First-principles data

1. tetragonal Bi2 Pd1 (I4/mmm): DFT-PBEsol line resistivity at 8 nm linewidth and 300 K (square cross-section, spin-orbit effects included) 64.5 μΩ-cm